formula, method, remark, result
hexagonal Nb4AlC3(0001) grown on tetragonal PbTiO3(100), r2SCAN+rVV10, this method failed a lab check: work of separation, W_sep 2.87 J/m²
hexagonal TaS2(0001) grown on rhombohedral NaHF2(01-12), r2SCAN+rVV10, this method failed a lab check: work of separation, W_sep 0.201 J/m²
Fm-3m HfN(100) on Pm-3m CuAu3(100), r2SCAN+rVV10, -, W_sep 2.59 J/m²; shortest interatomic distance across the interface 2.76 Å; contact potential difference Φ(HfN) − Φ(CuAu3) -2.89 eV
"cubic Na(110) grown on tetragonal MoO2(100), coincidence cell 2", r2SCAN+rVV10, -, W_sep 1.49 J/m²; shortest interatomic distance across the interface 2.19 Å; contact potential difference Φ(Na) − Φ(MoO2) -3.30 eV
"cubic Ca(110) grown on orthorhombic CaNb2O4(010), coincidence cell 2", r2SCAN+rVV10, this method failed a lab check: work of separation, W_sep 1.55 J/m²
"hexagonal WS2(0001) grown on cubic Be2C(111), coincidence cell 2", r2SCAN+rVV10, -, W_sep 0.437 J/m²; shortest interatomic distance across the interface 2.83 Å; interfacial dipole 0.768 eV
orthorhombic CaTiO3(010) grown on tetragonal SmSF(001), r2SCAN+rVV10, -, W_sep 1.15 J/m²; shortest interatomic distance across the interface 2.31 Å; interfacial dipole -3.11 eV
hexagonal Hf(0001) grown on hexagonal Zr5Ge3(0001), r2SCAN+rVV10, -, W_sep 3.57 J/m²; shortest interatomic distance across the interface 2.86 Å; contact potential difference Φ(Hf) − Φ(Zr5Ge3) 0.720 eV